Calculated properties

formula, symmetry, functional, result
Na4Ni5(PO4)2(P2O7)2, "P21/c, no. 14", r²SCAN+U, effective hole mass along the crystallographic c axis 2.7 m_0; hole effective mass along the b axis 12 m_0
Pr2ZrSe5, "Pnma, no. 62", DFT (r2SCAN), effective hole mass along the crystallographic c axis 0.36 m_0; hole effective mass along the b axis 0.59 m_0; a-axis hole effective mass 0.91 m_0
CaBiInBr6, "P-31c, no. 163", r²SCAN+rVV10, mh* (ab plane) 1.1 m_0; effective hole mass along the crystallographic c axis 1.2 m_0
CsScTe2, R-3m, r²SCAN+rVV10, mh* (ab plane) 0.32 m_0; effective hole mass along the crystallographic c axis 3.1 m_0
Ba3ThS7, "Imm2, no. 44", r²SCAN+rVV10, hole effective mass along the b axis 1.4 m_0; a-axis hole effective mass 1.7 m_0; effective hole mass along the crystallographic c axis 12 m_0
FrPd2F5, "Imma, no. 74", DFT (r2SCAN), a-axis hole effective mass 0.54 m_0; effective hole mass along the crystallographic c axis 14 m_0; hole effective mass along the b axis 22 m_0
Ba6BiSb2P, "P21/c, no. 14", r²SCAN+rVV10, hole effective mass along the b axis 2.6 m_0; hole effective mass mh* at 5° from [100] 3.0 m_0; m* of holes at 5° from the normal to (001) 4.3 m_0
Sr5Ti5O13, P-1, r²SCAN+U, m*h (∥ [1−11]) 0.57 m_0; m*h (∥ [1−1−1]) 1.1 m_0